PW6B95-D3(BJ)//ωB97X-D3(BJ) predicts that the reactant complex of the gas-phase ligand exchange Cu(iPr-amd) + BH3 → CuH + BH2N(C(CH3)(NCH(CH3)2))(CH(CH3)2) (singlet; iPr-amd: N,N'-diisopropylacetamidinate) (remark: not checked against measurements) has a 298 K enthalpy referenced to the isolated reactants of -120.4 kJ mol⁻¹.
r2SCAN gives wurtzite-phase GaN (coherently strained (0001) film, +3% biaxial, one polarization domain) (remark: not checked against measurements) an elastic tensor component C11 of 307 GPa, an elastic tensor component C12 of 87 GPa, an elastic tensor component C13 of 83 GPa, an elastic tensor component C33 of 340 GPa and an elastic tensor component C44 of 101 GPa.
CCSD(T)//ωB97X-D3(BJ) predicts that the gas-phase electron-impact dissociative ionization e + CrOBr → CrO⁺ + Br + 2e (remark: not checked against measurements; some of this molecule's thresholds have a large triples correction; spin-contaminated) has a thermochemical reaction threshold ΔE(0 K) of 11.98 eV.
r2SCAN-D4//ωB97X-D3(BJ) predicts that Cl⁻ production by DEA to gas-phase SOCl with SO as the neutral fragment (remark: not checked against measurements) has a thermochemical reaction threshold ΔE(0 K) of -1.11 eV.
r2SCAN with semicore states gives a Ga atom (bonded to 4 O at 1.84 to 1.91 Å) in non-crystalline InGaZnO4 formed by cooling at 270 kelvin per picosecond (quenched structure 6, no defects) (remark: such values missed their lab check; a learned potential made the glass) a C_Q(⁷¹Ga) of 14.4 MHz.
LAK on r2SCAN geometries gives a Zn atom (bonded to 4 O; 2.60 Å from the defect) at interstitial H (charge -1; as a hydroxyl; nearest metals Zn at 2.6 Å, In at 2.8 Å, In at 2.9 Å, In at 3.1 Å and In at 3.1 Å) in amorphous phase of In-Ga-Zn-O with 5:1:3 cation stoichiometry (remark: such values missed their lab check; a learned potential made the glass; metals trap two of the electrons, and in HSE06 such forms are almost never as stable as charge +1; includes a lasting rearrangement of the glass) a ⁶⁷Zn quadrupole coupling C_Q (eQV_zz/h) of 26.3 MHz.
LDA predicts that Pca21-phase Hf0.5Zr0.5O2 doped with 6.25% Al and 6.25% Ga (cation-site basis) and containing 3.12% compensating O vacancies (O-site basis) (no applied stress, one SQS realization with cell contents Hf14Zr14Al2Ga2O62) (remark: not checked against measurements; the polar phase is strongly distorted) has a lattice constant a of 5.188 Å, a lattice constant b of 4.968 Å and a c-axis lattice constant of 5.005 Å.
transition-state theory on HSE06-D3(BJ)//r2SCAN+rVV10 gives the reaction O-H* + PH2(tBu) → O-PH(tBu)* + H2 (PH2(tBu) = (tert-butyl)phosphine) on methylated amorphous SiO2 (a model of SiOCH), with 2.8 Si-CH3 and 1.4 OH per nm² (1.45 nm² cell, gas at 10 Pa) (remark: r2SCAN+rVV10 missed its lab check on sticking probabilities; one patch of a glass that a learned potential made; the slab may have a lower form; with estimated vibrations) a log10 of the net rate per site in s⁻¹ at 150 °C, ignoring competing reactions of -28.0, a log10 of the net rate per site in s⁻¹ at 250 °C, ignoring competing reactions of -22.9, a log10 of the net rate per site in s⁻¹ at 350 °C, ignoring competing reactions of -19.4 and a log10 of the net rate per site in s⁻¹ at 450 °C, ignoring competing reactions of -16.9.
CCSD(T) with measured sublimation enthalpies and rev-vdW-DF2's formation energy of the solid gives the reaction 3 RhCp(CO)2(g) + 8 SiH2I2(g) → Rh3Si4(s) + 3 CpH(g) + 4 SiI4(g) + 6 CO(g) + 13/2 H2(g) a ΔHr at 298 K of -3.69 eV.
r2SCAN-D4/SMD//B3LYP-D4 with no outer waters predicts that the aqueous equilibrium [Sb(OH)4]⁻ + H3PO4 ⇌ [Sb(HPO4)(OH)2(H2O)]⁻ + H2O (ligand, in any protonation state: phosphate) (remark: not checked against measurements, and ωB97M-V/SMD's mean absolute error on binding constants is 8.1 log units) has a logarithm of the equilibrium constant (log_10 K) at 25 °C of 14.0.
r2SCAN+rVV10 predicts that the reaction O-H* + Mo(NtBu)2(NMe2)2 → O-Mo(NtBu)(NHtBu)(NMe2)2* (Mo(NtBu)2(NMe2)2 = bis(tert-butylimido)bis(dimethylamido)molybdenum) on amorphous Ta2O5 surface with an OH density of 4.7 nm⁻² (cell footprint 1.27 nm²) (remark: this method missed its lab check on barriers; a lower, reacted state exists; crowded by its periodic images; one patch of a glass that a learned potential made; the slab has a lower form) has a transition-state energy relative to the adsorbed state of 0.63 eV.
r2SCAN+rVV10 predicts that a freestanding (-101)-oriented monoclinic HfO2 (P21/c) thin film with a thickness of 12 cation layers (clean surface) (remark: not checked against measurements) has a surface energy (mean of both faces) of 1.85 J/m², an energy with respect to the bulk monoclinic (P21/c) phase of 333.8 meV per cation and a vacuum-level difference ΔE_vac between the two sides (absolute value) of 0.00 eV.
r2SCAN gives Ta_Si in 3C-carborundum [F-43m, #216] (minimum-energy configuration at every charge state) (remark: not checked against measurements) an isotropic elastic dipole in charge state +1 with the Fermi level at the VBM (positive for lattice expansion) of 10.5 eV.
ωB97X-D3(BJ) predicts that gaseous Te(NH2)⁺ (triplet, cation of: amidotellurium) (remark: a ground state's spin is unsure) has a Hirshfeld charge on Te of 0.80 e, a total Hirshfeld charge of the coordinated NH2 group of 0.20 e, an integrated spin density on the Te atom (Hirshfeld partitioning) of 1.64 and a net spin population on the amido moiety in the Hirshfeld scheme of 0.36.
HSE06 on r2SCAN+rVV10 geometries gives a free-standing (100) film of 6 cation layers cut from monoclinic (P21/c) ZrO2 (with 1 × (O replaced by NH) on each face per 28 Å² cell) (remark: this method missed its lab check; sensitive to the arrangement of H; the k-mesh can miss a band edge) an IP (bulk VBM, average of both sides) of 7.01 eV.
r2SCAN gives P trapped at a vacancy of Al in cubic IrAl [Pm-3m, #221] (P adjacent to 8 Ir and 6 Al) (remark: not checked against measurements; the real crystal is probably full of vacancies, unlike this ideal one; the small cell strains the interstitial, raising its energy) a vacancy trapping energy of interstitial phosphorus neglecting zero-point energy (positive when trapping is favorable) of 4.43 eV and a ZPE-corrected binding energy of interstitial phosphorus to the vacancy (positive for attraction) of 4.49 eV.